Relaxed structures from a DFT study of interstitial H near the interface of amorphous La2O3 on amorphous SiO2

They can include metastable forms and reference structures, such as a clean host or a free molecule. Learned potentials proposed many of the starting structures, and made any amorphous part.

A periodic cell (HLa36O124Si35, net moment 1 μB), relaxed in r2SCAN:
196
Lattice="11 0 0 0 11 0 0 0 26.0342" pbc="T T T"
Si 1.353 3.891 0.067
La 4.896 10.442 0.068
O 5.715 8.09 0.265
O 0.933 8.197 0.34
La 1.331 0.862 0.475
O 7.403 10.828 0.574
O 9.966 0.431 0.809
La 8.706 2.985 0.765
O 2.724 3.348 0.827
O 0.108 3.295 0.914
La 10.315 6.442 0.895
O 3.009 10.44 1.093
La 2.802 7.028 1.381
O 6.091 3.265 1.531
O 8.771 4.98 2.174
O 5.38 10.554 2.438
La 7.247 8.978 2.465
O 0.894 6.093 2.581
O 9.519 8.298 2.57
O 8.595 2.038 2.841
La 6.456 5.313 2.788
O 1.29 0.923 2.93
O 4.097 5.725 2.92
La 10.047 0.035 3.283
La 2.716 3.816 3.316
La 6.345 1.532 3.425
O 2.708 8.285 3.391
La 3.132 10.609 3.486
O 6.395 7.484 4.027
O 4.051 2.186 4.086
La 9.636 3.904 4.2
La 0.202 7.571 4.213
O 7.91 10.27 4.357
O 6.957 4.034 4.547
O 0.995 3.647 4.866
O 0.325 9.844 4.916
O 10.107 1.649 5.03
La 4.015 7.141 4.959
O 3.581 4.911 5.595
O 10.01 5.784 5.622
O 6.297 1.404 5.767
La 1.231 1.49 5.782
O 3.008 10.676 5.975
O 1.814 7.345 6.092
La 7.419 8.532 6.074
La 5.329 3.471 6.194
La 8.454 0.995 6.465
La 1.441 5.106 6.761
O 5.262 8.173 6.852
La 1.31 9.421 7.071
O 8.733 3.09 7.576
O 7.38 10.292 7.647
O 10.593 0.176 7.731
O 1.507 2.766 7.72
La 4.861 10.559 7.68
La 8.808 5.598 7.767
O 8.889 7.921 7.791
O 6.272 4.948 8.055
O 5.013 2.016 8.303
O 10.917 5.218 8.602
O 2.793 9.966 8.667
O 2.909 5.39 8.846
La 4.843 6.79 9.031
La 10.567 2.78 9.18
La 9.309 9.812 9.169
La 7.015 2.957 9.272
La 3.164 2.937 9.393
O 5.18 9.129 9.788
O 8.862 1.349 10.048
O 8.575 4.526 10.133
La 1.174 6.07 10.44
O 0.146 8.57 10.513
O 1.14 3.666 10.739
O 2.627 1.223 10.941
La 2.847 9.815 10.886
O 6.141 6.573 11.103
O 3.2 7.279 11.114
O 8.508 9.816 11.425
O 4.165 3.819 11.535
O 6.524 2.424 11.586
La 6.372 8.856 11.674
La 8.043 5.35 12.127
La 8.509 1.138 12.247
Si 5.382 3.192 12.428
O 4.848 10.554 12.421
La 1.987 2.593 12.594
O 10.655 6.25 12.642
La 10.297 8.75 12.656
La 4.251 6.111 12.779
O 0.002 1.445 13.012
O 1.571 9.7 13.083
O 6.001 4.46 13.21
O 1.952 5.071 13.193
O 8.845 3.366 13.252
O 4.612 2.097 13.403
O 8.189 7.602 13.361
Si 4.752 0.488 13.708
Si 0.575 5.628 13.827
O 5.68 7.718 13.886
O 9.508 10.678 14.043
O 3.359 0.205 14.497
Si 10.604 0.78 14.451
Si 2.069 10.205 14.518
O 6.126 0.335 14.602
Si 7.132 7.745 14.592
Si 9.468 3.491 14.726
O 10.771 4.487 14.677
O 0.955 6.849 14.897
O 0.893 0.111 15.219
O 9.959 2.044 15.304
O 3.529 6.355 15.416
O 2.526 8.902 15.388
O 7.359 9.137 15.41
O 8.3 4.098 15.699
O 7.417 6.579 15.692
Si 2.232 7.364 15.744
Si 6.716 10.522 15.89
O 5.652 4.75 16.185
Si 7.25 5.133 16.366
Si 4.243 5.412 16.593
O 7.821 0.398 16.69
O 5.459 10.259 16.881
O 3.116 4.301 16.951
H 10.317 6.165 17.255
O 2.087 7.314 17.361
O 0.969 2.896 17.735
O 4.486 6.404 17.852
Si 8.288 1.154 18.034
O 7.601 5.167 17.964
O 9.898 1.334 18.13
O 7.569 2.598 18.17
Si 2.38 3.543 18.178
Si 3.34 7.426 18.402
Si 5.188 9.888 18.423
O 3.917 8.912 18.503
O 3.403 2.385 18.64
Si 10.757 2.554 18.763
O 9.76 3.83 18.926
Si 8.137 3.944 18.883
O 6.526 9.171 19.041
O 4.832 0.233 19.253
O 7.852 0.363 19.365
O 1.966 4.556 19.383
Si 3.764 1.308 19.788
O 2.881 6.949 19.85
Si 7.596 9.923 20.009
O 0.381 2.18 20.221
O 9.039 9.214 20.241
O 2.43 0.53 20.27
O 7.603 4.06 20.404
Si 2.516 5.54 20.54
O 4.402 2.16 21.014
Si 1.104 1.006 21.087
O 3.851 4.819 21.09
O 0.325 8.21 21.212
O 0.039 10.807 21.171
Si 10.251 9.413 21.326
O 6.812 10.125 21.401
O 1.492 5.937 21.742
Si 4.394 3.528 21.875
Si 7.448 3.813 21.987
Si 1.333 7.488 22.261
O 2.856 8.101 22.253
O 5.875 3.854 22.39
O 1.636 1.537 22.523
O 8.018 2.36 22.466
O 8.15 5.003 22.805
O 9.54 9.41 22.767
Si 6.296 10.091 22.899
O 4.744 9.694 23.11
O 3.488 3.332 23.204
Si 3.866 8.368 23.468
O 6.377 0.556 23.577
Si 2.45 2.179 23.777
O 4.905 7.19 23.822
O 0.816 7.768 23.764
O 7.163 9.03 23.755
Si 7.566 1.649 23.867
O 8.983 7.125 24.024
Si 8.745 8.701 23.955
Si 8.31 5.662 24.274
O 8.804 0.841 24.553
O 1.346 2.966 24.69
O 0.96 10.342 24.743
O 3.369 1.317 24.791
O 3.036 8.663 24.844
O 7.003 2.713 24.909
O 6.864 5.933 24.997
Si 1.329 8.826 24.956
O 9.224 4.88 25.299
Si 5.526 6.82 25.305
O 9.18 9.303 25.389
La 4.871 3.491 25.698
O 1.366 5.467 25.913
Si 8.837 10.833 25.876
O 4.54 5.769 26.026

A periodic cell (HLa36O124Si35, charge +1), relaxed in HSE06:
196
Lattice="11 0 0 0 11 0 0 0 26.0342" pbc="T T T"
Si 1.332 3.822 0.073
La 4.883 10.368 0.095
O 5.676 8.04 0.248
O 0.964 8.11 0.336
La 1.317 0.811 0.463
O 7.413 10.716 0.639
La 8.688 2.945 0.77
O 9.984 0.289 0.866
O 0.086 3.196 0.893
O 2.702 3.309 0.852
La 10.309 6.4 0.902
O 2.994 10.42 1.098
La 2.789 6.905 1.362
O 6.105 3.219 1.564
O 8.766 4.924 2.186
La 7.261 8.91 2.455
O 5.358 10.502 2.463
O 0.884 6.025 2.59
O 9.515 8.218 2.585
O 8.608 1.994 2.844
La 6.479 5.214 2.844
O 4.109 5.655 2.924
O 1.317 0.915 2.95
La 10.064 0.025 3.31
La 2.738 3.76 3.317
La 6.369 1.431 3.424
O 2.693 8.21 3.361
La 3.074 10.514 3.459
O 6.392 7.435 4.031
O 4.216 2.323 4.121
La 9.685 3.86 4.152
La 0.229 7.546 4.183
O 7.907 10.248 4.311
O 7.069 3.999 4.621
O 1.043 3.579 4.896
La 4.023 7.098 4.915
O 0.421 9.819 4.878
O 10.098 1.632 5.056
O 3.605 4.918 5.634
O 10.112 5.732 5.581
O 6.254 1.295 5.807
La 1.198 1.478 5.842
O 3.042 10.72 5.931
La 7.331 8.59 6.032
La 5.334 3.427 6.122
O 1.838 7.342 6.101
La 8.438 1.034 6.493
La 1.458 5.104 6.72
O 5.19 8.212 6.822
La 1.397 9.435 7.011
O 10.573 0.068 7.641
O 8.697 3.116 7.576
La 8.829 5.609 7.612
O 7.368 10.313 7.649
La 4.863 10.675 7.592
O 8.789 7.897 7.679
O 1.498 2.781 7.786
O 6.289 5.034 8.036
O 5.008 2.118 8.307
O 10.931 5.261 8.539
O 2.763 10.24 8.661
O 2.935 5.445 8.891
La 4.858 6.809 8.922
La 9.31 9.742 9.049
La 10.541 2.922 9.208
La 6.994 3.087 9.238
La 3.15 3.028 9.402
O 5.109 9.167 9.72
O 8.817 1.508 10.014
O 8.652 4.651 10.027
La 1.109 6.173 10.371
O 10.95 8.415 10.391
O 1.161 3.75 10.739
La 3.004 10.004 10.828
O 2.775 1.395 11.033
O 6.083 6.553 11.095
O 3.09 7.421 11.115
O 8.518 9.912 11.303
La 6.414 8.91 11.515
O 6.593 2.776 11.63
O 4.215 4.016 11.858
La 8.146 5.455 11.955
La 8.49 1.191 12.149
O 5.083 10.742 12.277
La 10.262 8.809 12.549
La 1.958 2.716 12.615
Si 5.44 3.29 12.602
O 10.56 6.316 12.636
La 4.109 6.317 12.69
O 10.975 1.513 12.868
O 1.555 9.726 12.942
O 8.906 3.469 13.071
O 1.835 5.146 13.228
O 8.1 7.748 13.168
O 4.806 2.124 13.54
O 6.14 4.473 13.587
Si 4.864 0.484 13.669
O 5.573 7.97 13.681
Si 0.458 5.707 13.85
O 9.53 10.716 13.925
O 3.413 0.146 14.299
Si 10.607 0.838 14.307
Si 7.017 7.795 14.38
Si 2.064 10.235 14.371
O 6.152 0.204 14.632
Si 9.388 3.519 14.599
O 10.602 4.607 14.712
O 0.835 6.922 14.918
O 0.942 0.229 15.039
Si 6.706 4.806 15.131
O 7.12 6.355 15.135
O 9.921 2.084 15.155
O 2.442 8.948 15.296
O 8.025 3.936 15.444
O 3.41 6.395 15.374
O 7.336 8.98 15.448
Si 2.139 7.433 15.726
Si 6.729 10.402 15.924
O 5.376 4.613 16.028
Si 4.069 5.402 16.539
O 7.83 0.306 16.693
O 2.942 4.326 16.949
O 5.481 10.147 16.917
O 2.056 7.406 17.342
O 0.962 2.789 17.775
O 4.423 6.377 17.775
Si 8.284 1.128 18.008
O 9.893 1.267 18.113
O 7.615 2.602 18.098
Si 2.346 3.485 18.198
O 7.651 5.201 18.195
Si 3.309 7.405 18.39
Si 5.199 9.839 18.471
O 3.439 2.365 18.588
O 3.938 8.857 18.574
H 7.543 6.019 18.677
Si 10.75 2.461 18.799
Si 8.168 3.874 18.95
O 9.786 3.748 18.975
O 6.534 9.141 19.117
O 4.841 0.213 19.238
O 7.822 0.369 19.348
O 1.958 4.443 19.448
Si 3.782 1.302 19.76
O 2.835 6.862 19.805
Si 7.606 9.948 20.041
O 2.452 0.53 20.248
O 0.347 2.081 20.259
O 9.044 9.229 20.255
O 7.636 3.847 20.473
Si 2.512 5.476 20.556
O 4.41 2.161 20.981
Si 1.134 0.942 21.105
O 3.87 4.808 21.116
O 0.284 8.116 21.221
O 0.117 10.708 21.202
Si 10.262 9.361 21.344
O 6.849 10.193 21.437
O 1.493 5.878 21.754
Si 4.404 3.5 21.881
Si 7.455 3.688 22.053
O 2.837 8.05 22.231
Si 1.321 7.426 22.262
O 5.88 3.79 22.424
O 1.667 1.465 22.54
O 7.992 2.238 22.559
O 8.173 4.887 22.841
O 9.549 9.373 22.781
Si 6.3 10.025 22.911
O 4.747 9.621 23.053
O 3.495 3.28 23.203
Si 3.854 8.319 23.438
O 6.37 0.434 23.703
O 7.163 8.92 23.705
Si 2.468 2.131 23.785
O 4.873 7.133 23.808
O 0.825 7.719 23.767
Si 8.745 8.629 23.939
Si 7.542 1.549 23.959
O 9.003 7.056 23.978
Si 8.308 5.615 24.276
O 8.799 0.786 24.654
O 1.357 2.91 24.695
O 3.379 1.287 24.817
O 3.04 8.643 24.816
O 0.942 10.278 24.782
O 6.967 2.624 24.979
O 6.861 5.921 24.97
Si 1.339 8.768 24.96
O 9.193 4.86 25.346
Si 5.508 6.773 25.283
O 9.146 9.213 25.389
La 4.855 3.43 25.743
O 1.328 5.396 25.936
Si 8.84 10.732 25.931
O 4.537 5.706 26.002

A periodic cell (HLa36O124Si35, net moment 1 μB), relaxed in HSE06:
196
Lattice="11 0 0 0 11 0 0 0 26.0342" pbc="T T T"
Si 1.351 3.866 0.077
La 4.893 10.416 0.115
O 5.68 8.086 0.276
O 0.968 8.158 0.339
La 1.326 0.856 0.484
O 7.403 10.791 0.613
La 8.704 2.99 0.79
O 9.967 0.392 0.852
O 0.098 3.237 0.879
O 2.71 3.331 0.86
La 10.319 6.437 0.916
O 3.006 10.463 1.12
La 2.803 6.98 1.399
O 6.099 3.272 1.562
O 8.793 4.938 2.211
La 7.253 8.972 2.51
O 5.372 10.556 2.47
O 0.908 6.103 2.594
O 9.49 8.201 2.55
La 6.477 5.308 2.816
O 8.594 2.033 2.864
O 4.107 5.683 2.937
O 1.295 0.924 2.951
La 10.064 0.048 3.31
La 2.726 3.802 3.349
La 6.342 1.527 3.425
O 2.77 8.264 3.384
La 3.103 10.572 3.49
O 6.375 7.475 4.043
O 4.094 2.228 4.123
La 9.601 3.872 4.237
La 0.166 7.537 4.213
O 7.941 10.216 4.376
O 6.976 4.086 4.582
O 0.382 9.796 4.838
O 0.986 3.636 4.881
La 3.998 7.095 4.957
O 10.108 1.622 5.064
O 3.557 4.884 5.616
O 10.003 5.763 5.642
O 6.37 1.442 5.736
La 1.232 1.51 5.793
O 2.995 10.721 5.995
O 1.784 7.313 6.068
La 7.339 8.528 6.101
La 5.33 3.454 6.178
La 8.464 0.958 6.506
La 1.415 5.102 6.767
O 5.191 8.165 6.869
La 1.329 9.41 7.02
O 8.713 3.064 7.589
O 7.316 10.282 7.65
La 4.819 10.537 7.719
O 10.543 10.951 7.671
O 1.436 2.75 7.751
La 8.778 5.566 7.754
O 8.728 7.854 7.819
O 6.257 4.921 8.073
O 4.979 2.012 8.28
O 10.893 5.235 8.612
O 2.77 9.91 8.681
O 2.895 5.398 8.845
La 4.823 6.775 9.048
La 10.527 2.867 9.242
La 9.269 9.72 9.159
La 6.991 2.934 9.252
La 3.135 2.943 9.375
O 5.149 9.134 9.822
O 8.876 1.342 10.026
O 8.569 4.479 10.136
La 1.164 6.095 10.439
O 0.027 8.462 10.499
O 1.146 3.684 10.745
O 2.643 1.223 10.916
La 2.898 9.827 10.89
O 6.129 6.562 11.102
O 3.192 7.261 11.125
O 8.471 9.803 11.418
O 4.161 3.794 11.516
O 6.512 2.389 11.56
La 6.369 8.831 11.689
La 8.021 5.327 12.113
La 8.52 1.132 12.203
Si 5.376 3.161 12.402
O 4.866 10.529 12.443
La 1.998 2.588 12.572
La 10.266 8.724 12.638
O 10.686 6.244 12.651
La 4.249 6.082 12.772
O 0.017 1.465 12.998
O 1.547 9.68 13.047
O 8.83 3.358 13.237
O 5.998 4.432 13.171
O 1.967 5.042 13.222
O 4.606 2.077 13.388
O 8.188 7.566 13.361
Si 4.738 0.474 13.718
Si 0.587 5.606 13.839
O 5.69 7.672 13.878
O 9.507 10.687 13.976
Si 10.598 0.778 14.415
O 3.322 0.193 14.461
Si 2.041 10.182 14.484
O 6.079 0.335 14.65
Si 7.134 7.723 14.591
Si 9.458 3.479 14.707
O 10.762 4.466 14.664
O 0.959 6.804 14.93
O 0.865 0.081 15.188
O 9.941 2.028 15.277
O 2.507 8.881 15.349
O 3.538 6.348 15.427
O 7.346 9.138 15.373
O 8.299 4.099 15.683
O 7.429 6.584 15.714
Si 2.236 7.35 15.749
Si 6.709 10.508 15.904
O 5.667 4.758 16.198
Si 7.266 5.131 16.376
Si 4.254 5.413 16.605
O 7.824 0.386 16.687
O 5.484 10.214 16.918
O 3.139 4.297 16.971
H 10.071 8.532 17.154
O 2.104 7.33 17.364
O 0.999 2.871 17.744
O 4.495 6.409 17.856
Si 8.309 1.139 18.026
O 7.634 5.147 17.969
O 9.917 1.321 18.119
O 7.599 2.584 18.183
Si 2.404 3.525 18.188
Si 3.349 7.421 18.413
O 3.93 8.9 18.542
Si 5.206 9.866 18.461
O 3.43 2.367 18.637
Si 10.781 2.532 18.762
O 9.795 3.815 18.913
Si 8.175 3.929 18.89
O 6.535 9.149 19.09
O 4.85 0.221 19.269
O 7.877 0.337 19.347
O 1.985 4.525 19.4
Si 3.785 1.3 19.793
O 2.88 6.924 19.848
Si 7.619 9.918 20.026
O 0.389 2.156 20.224
O 2.45 0.532 20.28
O 9.061 9.21 20.258
O 7.671 4.044 20.42
Si 2.522 5.523 20.55
O 4.421 2.162 21.01
Si 1.126 0.999 21.099
O 3.851 4.811 21.113
O 0.338 8.201 21.221
O 0.071 10.794 21.19
Si 10.272 9.407 21.34
O 6.852 10.16 21.417
O 1.5 5.932 21.747
Si 4.419 3.521 21.878
Si 7.481 3.812 22.001
O 2.871 8.097 22.247
Si 1.352 7.483 22.263
O 5.903 3.861 22.36
O 1.663 1.534 22.531
O 8.031 2.365 22.515
O 8.166 5.003 22.829
O 9.562 9.41 22.778
Si 6.317 10.092 22.904
O 4.766 9.688 23.085
O 3.539 3.302 23.22
Si 3.878 8.378 23.459
O 6.395 0.544 23.606
O 7.179 9.019 23.744
Si 2.479 2.169 23.787
O 4.9 7.194 23.827
O 0.846 7.768 23.766
Si 7.561 1.653 23.908
O 9.004 7.128 24.03
Si 8.759 8.702 23.958
Si 8.312 5.678 24.29
O 8.796 0.865 24.62
O 1.38 2.969 24.688
O 3.376 1.311 24.818
O 3.054 8.692 24.831
O 0.96 10.327 24.785
O 6.976 2.708 24.944
O 6.868 5.971 25
Si 1.351 8.816 24.966
O 9.199 4.899 25.339
Si 5.516 6.823 25.308
O 9.178 9.308 25.39
La 4.858 3.479 25.752
Si 8.832 10.821 25.913
O 1.355 5.44 25.95
O 4.541 5.755 26.017

A periodic cell (HLa36O124Si35, charge -1), relaxed in HSE06:
196
Lattice="11 0 0 0 11 0 0 0 26.0342" pbc="T T T"
La 4.844 10.491 0.088
O 5.662 8.152 0.312
O 0.955 8.258 0.373
La 1.332 0.961 0.509
O 7.389 10.892 0.596
La 8.707 3.054 0.748
O 0.105 3.283 0.722
O 2.707 3.412 0.849
O 9.949 0.501 0.854
La 10.321 6.5 0.861
O 2.987 10.514 1.161
La 2.791 7.069 1.38
O 6.085 3.35 1.534
O 8.81 4.987 2.186
O 9.465 8.24 2.523
La 7.237 9.048 2.475
O 5.371 10.629 2.478
O 0.903 6.165 2.566
O 8.589 2.105 2.85
La 6.472 5.393 2.761
O 4.105 5.748 2.927
O 1.299 1.016 3.001
La 10.054 0.103 3.292
La 2.72 3.878 3.324
La 6.33 1.619 3.37
O 2.767 8.321 3.388
La 3.122 10.621 3.49
O 6.36 7.547 4.011
O 4.075 2.292 4.125
La 9.561 3.928 4.23
La 0.142 7.578 4.184
O 7.962 10.252 4.375
O 6.947 4.188 4.543
O 0.967 3.715 4.848
O 0.365 9.838 4.813
La 3.987 7.14 4.944
O 10.108 1.671 5.047
O 3.543 4.935 5.606
O 9.963 5.82 5.634
O 6.414 1.539 5.67
La 1.25 1.568 5.712
O 2.994 10.757 6.004
La 5.324 3.501 6.149
O 1.76 7.35 6.052
La 7.339 8.543 6.066
La 8.461 0.97 6.47
La 1.408 5.141 6.753
O 5.192 8.184 6.855
La 1.313 9.454 6.999
O 8.709 3.085 7.561
O 7.296 10.303 7.612
O 1.442 2.767 7.706
La 4.808 10.521 7.733
O 10.529 10.967 7.666
La 8.769 5.585 7.757
O 8.697 7.867 7.815
O 6.252 4.933 8.062
O 4.984 2.015 8.25
O 10.89 5.239 8.602
O 2.763 9.868 8.68
O 2.896 5.389 8.833
La 4.821 6.774 9.044
La 9.254 9.727 9.139
La 6.989 2.931 9.226
La 10.53 2.856 9.189
La 3.131 2.928 9.347
O 5.152 9.139 9.817
O 8.88 1.336 9.986
O 8.558 4.475 10.119
La 1.176 6.068 10.44
O 0.02 8.446 10.475
O 1.145 3.646 10.708
O 2.657 1.197 10.892
La 2.896 9.804 10.892
O 6.132 6.553 11.083
O 3.208 7.242 11.11
O 8.461 9.799 11.384
O 6.508 2.335 11.529
O 4.167 3.756 11.489
La 6.371 8.818 11.69
La 8.03 5.312 12.102
La 8.537 1.121 12.167
Si 5.38 3.116 12.373
O 4.864 10.489 12.48
La 2.01 2.564 12.556
O 10.669 6.215 12.63
La 10.262 8.702 12.608
La 4.263 6.053 12.766
O 0.06 1.409 12.995
O 1.535 9.616 13.028
O 6.013 4.391 13.128
O 1.972 5.04 13.128
O 8.874 3.329 13.183
O 8.186 7.567 13.309
O 4.61 2.044 13.371
Si 4.7 0.445 13.745
Si 0.604 5.583 13.798
O 5.703 7.631 13.863
O 9.483 10.667 13.923
O 3.242 0.197 14.418
Si 10.593 0.725 14.398
Si 2.016 10.118 14.473
O 10.821 4.402 14.607
Si 7.153 7.713 14.564
Si 9.494 3.444 14.662
O 5.966 0.297 14.759
O 0.987 6.771 14.882
O 9.938 1.984 15.243
O 0.812 10.967 15.187
O 2.539 8.826 15.316
O 7.356 9.139 15.318
O 3.551 6.278 15.407
O 8.338 4.092 15.609
O 7.506 6.582 15.671
Si 2.263 7.293 15.737
Si 6.644 10.429 15.96
O 5.736 4.767 16.134
Si 7.32 5.127 16.328
Si 4.246 5.246 16.538
O 3.266 3.957 16.612
O 7.736 0.337 16.739
O 5.459 9.96 16.952
O 2.073 7.258 17.329
O 1.089 2.655 17.606
Si 2.554 3.3 17.945
O 7.728 5.137 17.903
O 4.343 6.11 17.893
Si 8.294 1.098 18.054
O 9.911 1.23 18.103
O 7.643 2.573 18.2
O 3.513 2.057 18.385
Si 3.224 7.143 18.495
Si 5.194 9.603 18.508
Si 10.866 2.44 18.644
O 3.994 8.559 18.648
O 9.916 3.761 18.701
Si 8.309 3.927 18.813
O 2.397 4.438 19.004
O 6.599 9.017 19.116
O 4.823 10.963 19.293
O 7.831 0.31 19.372
Si 3.81 1.15 19.681
O 2.553 6.735 19.868
Si 7.619 9.874 20.041
O 0.439 2.119 20.137
O 2.454 0.467 20.244
O 9.084 9.225 20.27
O 7.927 4.134 20.363
H 0.71 4.716 20.487
Si 2.073 5.268 20.538
O 4.465 2.079 20.836
Si 1.163 0.997 21.064
O 3.423 4.55 21.196
O 0.07 10.834 21.23
O 0.342 8.235 21.259
Si 10.289 9.434 21.358
O 6.828 10.1 21.425
Si 4.379 3.431 21.729
Si 7.48 3.926 21.891
O 5.874 3.975 21.98
O 1.619 6.031 22.055
Si 1.394 7.565 22.316
O 2.856 8.338 22.264
O 1.734 1.544 22.494
O 8.021 2.502 22.489
O 8.048 5.125 22.806
O 9.531 9.473 22.78
Si 6.327 10.163 22.921
O 3.841 3.032 23.226
O 4.775 9.822 23.192
O 6.437 0.646 23.541
Si 3.856 8.509 23.484
Si 2.575 2.127 23.762
O 4.875 7.311 23.844
O 0.833 7.948 23.8
O 7.172 9.114 23.81
Si 7.563 1.775 23.868
Si 8.755 8.783 23.979
O 8.975 7.205 24.086
Si 8.259 5.752 24.275
O 8.79 1.002 24.626
O 1.546 3.088 24.593
O 3.336 1.251 24.897
O 6.949 2.821 24.901
O 3.05 8.803 24.883
O 0.946 10.456 24.854
O 6.83 6.044 25.019
Si 1.339 8.94 25.003
O 9.157 4.951 25.301
Si 5.484 6.913 25.314
O 9.193 9.419 25.394
La 4.842 3.571 25.704
O 1.361 5.524 25.923
Si 8.823 10.93 25.9
Si 1.388 3.945 26.024
O 4.507 5.838 26.012
